First-principles data

[MACE-MPA-0 (machine-learned potential)] cubic Zn4Te3Se in P-43m, No. 215: bulk modulus = 48 GPa
[PET-OMat-S (machine-learned potential)] triclinic Zn2Cd5Mg3S6Se4 in P1, No. 1: bulk modulus = 51 GPa
[PET-OMat-S (machine-learned potential)] NiAs2 in Fm-3m: bulk modulus = 120 GPa
[MACE-MPA-0 (machine-learned potential)] tetragonal SnHf2SiO8 in I-4m2, No. 119: bulk modulus = 198 GPa
[PET-OMAD-S (machine-learned potential)] orthorhombic In3P2As in Imm2, No. 44: bulk modulus = 61 GPa
[PET-MAD-S 1.6 (machine-learned potential)] orthorhombic AlB2N2P in Imm2, No. 44: bulk modulus = 123 GPa
[Stillinger-Weber (force field)] rhombohedral Zn2Cd2SeTe3 in R3m, No. 160: bulk modulus = 50 GPa
[SevenNet-l3i5+D3(BJ) (machine-learned potential)] monoclinic Sb6SSe2Te6 in Cm, No. 8: bulk modulus = 46 GPa